DFT results

Crystal; System; Functional; Remark; Fermi level position above the conduction band edge of the undoped host in the rigid-band approximation (RBA) at the same electron count [eV]; Fermi-level density of states N(EF) for the same number of electrons in rigid host bands [per eV per cm³]
SiGe (F-43m) with Bi on 3.7% of the Si sites (8.7×10²⁰ cm⁻³); ordered alloy, periodic array of neutral dopants, at the undoped r2SCAN lattice, no spin-orbit coupling; TASK on r2SCAN geometries; not checked against measurements; 0.265; 5e+21